compound; case; theory; remark; result
initially bare m-WO3(001) after adsorption of 5.5 HCl/nm²; removal of one surface atom as H2O(g), 1.08 nm² cell; RPBE//r2SCAN+rVV10; "not checked against measurements; an upper bound"; energy cost of removal at the easiest site found, with any ligands abstracted from the surface 0.61 eV
hydroxylated α-cristobalite SiO2(101) (single silanols, 4.9 OH/nm²); "reaction O-SiH2(NHtBu)* + N2O → O-SiH(NHtBu)(OH)* + N2 (oxidant's insertion; following O-H* + SiH2(NHtBu)2 → O-SiH2(NHtBu)* + tBuNH2; the grafted Si is bonded to one O of the surface), 1.63 nm² cell"; r2SCAN+rVV10; -; "TS bond length of the new Si-O bond 2.25 Å; TS bond length of the new H-O bond 1.52 Å; saddle-point distance R(Si···H) of the bond broken in the reaction 1.55 Å; saddle-point distance R(O···N) of the bond broken in the reaction 1.52 Å; lower bound for the imaginary frequency ν‡ at the saddle point 998 cm⁻¹"